Simulation summary

crystal & system & functional & remark & ⁷¹Ga quadrupole coupling C_Q (eQV_zz/h) [MHz] \\
\hline
low-density a-InGaZnO4 (ρ = 4.75 g/cm³) & Ga atom (bonded to 4 O; 3.55 Å from the defect) at interstitial H (charge -1; as H on metal; nearest metals In at 1.7 Å, Zn at 2.8 Å, Ga at 3.6 Å and Ga at 3.8 Å) & LAK on r2SCAN geometries & such values missed their lab check; a learned potential made the glass; usually not the lowest form at this charge & 24.1 \\